Pca2_1 ZrO₂ (100) slab in vacuum (6 cation layers), polar axis c, 1×2 cell, bare, doped with 1 Al for Zr and 1 F for O per 51 Å² cell, dopants in the middle layers by PBEsol on r²SCAN+rVV10 geometries (remark: not checked against measurements; the doped film is only metastable) → solution energy (taking up corundum and HF and giving off monoclinic ZrO2 and H2O) -0.011 eV per Al, magnitude of the change on doping in the vacuum-level step 0.05 eV